Within DFT (PBEsol), the (100) surface of MgS in P42/mnm (10.2 Å film) is found to have an ionization potential of 6.71 eV.
The point defect V_H^{0} (site 4 of 4) in H4 N2 Te1 Zn1 in P2_1 (vs. pure elements, 32 atoms/cell) was studied in HSE06 hybrid DFT, where its formation energy equals 1.82 eV.
Within r2SCANh, rock salt CaSe is found to have a volume of 26.2 Å³/atom.
A (100) slab of Ba2 Hf1 Se4 in I4/mmm (10.2 Å thick film) was studied in HISS, where its theoretical smallest direct gap equals 2.540 eV.